Computed values

Task: estimate the MS-B86bl result for zinc-blende SnTe.
Answer: energy relative to the I4/mmm phase 213.4 meV atom⁻¹

Q: What does PET-OMat-S (machine-learned potential) give for NbSn (space group P213)?
A: The energy relative to the I4/mmm phase is -59.59 meV atom⁻¹.